First-principles data

1. ZnIn2SnSb4 (I-42m), holes: r²SCAN with spin–orbit coupling (remark: The undoped crystal's own electrons and holes change the coefficient by 10 μV/K or more up to 10¹⁹ per cm³ at 300 K, up to 10¹⁹ at 600 K and up to 10²⁰ at 900 K, and the second set's often at heavier doping and lower temperature too. Those values, of which some even have their sign reversed, hang on the gap, and on giving electrons and holes the same relaxation time. r2SCAN usually makes a gap too narrow. HSE06 gives these bands a gap of 0.22 eV) thermopower at room temperature for a doping level of 1e+18 cm⁻³ 30 uV/K, thermopower at room temperature for a doping level of 1e+19 cm⁻³ 184 uV/K, thermopower at room temperature for a doping level of 1e+20 cm⁻³ 69 uV/K
2. SrGaH5 (Pnma), 300 K: r²SCAN median free path of the heat carriers 8.4 nm, median group velocity vg of the heat carriers 2.0 km/s, median lifetime of heat-carrying phonons 4.7 ps